DFT results

DFT (r2SCAN) predicts that YPdSn2 (P4/nmm, #129) has a nearest neighbours (Pd–Sn) of 2.73 Å, a nearest neighbours (Sn–Sn) of 3.13 Å and a nearest neighbours (Y–Pd) of 3.14 Å.
r2SCAN+rVV10 gives La6CBi2 (Fm-3m, #225) a nearest neighbours (La–C) of 2.53 Å and a nearest neighbours (La–Bi) of 3.62 Å.